Crystal & System & Method & Remark & Reaction energy (each species adsorbed separately) [eV] \\
\hline
N2H4* → 2 NH2* on O-precovered Mo(110) (8.0 O/nm²) & surface cell area 1.12 nm² & RPBE//rev-vdW-DF2 & not checked against measurements & -2.01 \\
surface reaction HCN_ads → CN_ads + H_ads on single-crystal Ru(10-11) & - & rev-vdW-DF2 & not checked against measurements & -0.34 \\